Ti2Nb2C3 [C2/m] / v2-sregTM / density of states within about 0.2 eV of the Fermi level 0.382 states/eV per atom
Ti4InGeC2 [P-6m2] / HISS / density of states within about 0.2 eV of the Fermi level 0.313 states/eV per atom